Calculated properties

Compound, Symmetry, System, Theory, Remark, Substitution energy [eV]
MoSTe, "P6₃mc, no. 186", "Sb replacing Mo, 1 in 8", DFT (PBE), doubtful: it includes the strain energy of another functional's geometry, 3.84
Al2SeS, -, "P substituting for Se in a sheet, 1 in 9", MACE-MPA-0 (machine-learned potential), -, 1.28
InGa3SeS3, P3m1, "P substituting for Se, 1 in 4", PBE+D3(BJ), -, 1.56
Si₂GeSn, "R3m, no. 160", "Al replacing Si (next to 1 Ge and 3 Sn), 1 in 14", DFT (PBE), -, 0.45